First-principles data

Formula  Space group  System  Functional  Remark  net magnetic moment μ [μ_B/atom]  experiment
CsNiF3  Pm-3m  -  GGA-PBEsol  not the ground state  0.4  CsNiF3 (phase not stated): saturation moment per atom = 0.12 μB (4.2 K, not the form ordering near 2.7 K)
tetragonal Pd4MnTiHf6  I4mm  +3% shear strain between [110] and [001]  r²SCAN  not the ground state; doubtful  0.2  -
cubic Au3Cr  Pm-3m  -1% biaxial strain in the (001) plane  HSE  -  1.2  -
orthorhombic Ag3Co5  Pmm2  -  revTPSS  -  1.1  -